When a surface Ir atom (bonded to 9 Ir, and to Mg of the adsorbate; level with the adsorbate-free surface's top heavy atom; one of 3 alike) beside reacted MgCp2 (split into C5H5Mg (on Ir) and C5H5 (on Ir)) on clean Ir(111) (at a coverage of 0.98/nm²) is calculated with r2SCAN+rVV10 (remark: other products may be lower), the shortest bond length Ir-Ir is 2.68 Å, the longest bond length Ir-Ir is 2.76 Å and the bond length Ir-Mg (to the adsorbate) is 2.83 Å.